Simulation summary

| Formula | Space group | Case | Functional | Remark | Work function [eV] |
|---|---|---|---|---|---|
| (100) RhCo8 surface | I4/mmm, no. 139 | 3.7 Å thick film | PBEsol+SOC | - | 4.45 |
| (11-20) Hf4AuSnN2 surface | P-6m2, no. 187 | 6.5 Å thick film | r²SCAN | - | 3.68 |
| ordered Mg2In2.5Ga0.5 | - | (001)-oriented film, approximately 14 Å thick, indexed in the unit cell of the ordered structure | BEEF-vdW | - | 4.00 |
| (001) Nb6Mo5Cu surface | Immm, no. 71 | 6.7 Å thick film | HSE06 | - | 4.91 |
| GdPtSi | - | (110) film, about 7 Å thick, with Ni for the outermost Pt | PBEsol | - | 3.72 |
| (001) VW2 surface | I4/mmm, no. 139 | 9.2 Å thick film | HSE06 | - | 4.37 |
| ZrPd2Al5 | - | (100) film, about 10 Å thick (on the ordered crystal's own axes), with Cd for the outermost Al | PBEsol | - | 4.39 |
| (11-20) AuCoO2 surface | R-3m, no. 166 | 10.0 Å thick film | HSE06 | doubtful | 5.34 |
| Cs2TcBr4I2 | I4/mmm | (100) surface, 11.7 Å film | HSE06 | - | 5.76 |
| (110) TiCoNiZn surface | F-43m, no. 216 | 4.1 Å thick film | r²SCAN | - | 4.29 |
| (11-20) Ag2Cu7 surface | R-3, no. 148 | 6.8 Å thick film | r²SCAN | doubtful: the k-mesh, or the interpolation on it, may be too coarse | 4.45 |
| (10-10) Zr2CoGa3 surface | P63/mmc, no. 194 | 4.5 Å thick film | r²SCAN | - | 3.72 |
| (101) Rh4Pt5Zn surface | P4/mmm, no. 123 | 5.4 Å thick film | HSE06 | - | 5.09 |
| (101) Ti6CSb2 surface | Fm-3m, no. 225 | 14.3 Å thick film | r²SCAN | doubtful | 4.02 |
| SrLa2 | P-3m1 | (10-11) surface, 18.6 Å film | r²SCAN+D4 | - | 2.63 |
| (001) NaCuZrTe3 surface | Pnma, no. 62 | 16.3 Å thick film | PBEsol | - | 4.45 |
| (101) RhCu4Al5 surface | P4/m, no. 83 | 10.9 Å thick film | optPBE-vdW | - | 4.52 |
| As2Te3 | - | Cl substituting for Te (3-fold site) in a sheet, 4.76% Cl | PBEsol | doubtful | 4.24 |
| (110) ordered NbW0.5Mo0.5 surface | P4/mmm, no. 123 | 9.0 Å thick film | BEEF-vdW | - | 4.69 |
| (100) Au5Cu4Ga2 surface | C2/m, no. 12 | 12.8 Å thick film | GAM | - | 4.44 |
| (001) beta-diantimony tetroxide surface | - | 3.9 Å thick film | PBEsol | doubtful | 6.09 |
| η-Ti3N2 | R-3m | (11-20) surface, 4.5 Å film | PBEsol | - | 3.18 |
| (110) Sc4WRu5 surface | P4/mmm, no. 123 | 6.6 Å thick film | r²SCAN | - | 4.30 |
| Co3Cu | - | (11-20) film, about 7 Å thick ({110} on the underlying cubic axes), with Pt for the outermost Cu | BEEF-vdW | - | 4.84 |
| (11-20) Y4SeS2 surface | R-3m, no. 166 | 7.7 Å thick film | BEEF-vdW | - | 3.10 |
| (110) Ba4Sr3Ca2 surface | C2/m, no. 12 | 12.5 Å thick film | r²SCAN | - | 2.46 |
| (110) Sc2RuPd surface | P4/mmm, no. 123 | 4.6 Å thick film | r²SCAN+SOC | - | 3.84 |
| IrPd2Zn5 | I4/mmm | (100) surface, 9.7 Å film | r²SCAN | - | 4.65 |
| (100) Ta4Ru surface | I4/m, no. 87 | 7.2 Å thick film | HSE12s | - | 3.88 |
| (110) Hf3SiC surface | Cmcm, no. 63 | 13.0 Å thick film | PBEsol | - | 3.59 |
| (010) Ag2Cu3In surface | Cm, no. 8 | 7.6 Å thick film | LDA | - | 4.57 |
| Ag5Al3 | - | (100)-oriented film, film thickness ca. 9 Å, Miller indices {103} in the underlying tetragonal lattice, Pd substitution at the outermost Ag positions | rMS-RPBEl | - | 4.35 |